DFT results

formula & case & functional & remark & C_Q(¹⁷O) [MHz] \\
\hline
amorphous InGaZnO4 (cooled at 3 K/ps) & O atom (bonded to 3 Ga at 1.86 to 2.10 Å), defect-free, quenched sample 1 & LAK on r2SCAN geometries & such values missed their lab check; a learned potential made the glass & 4.51 \\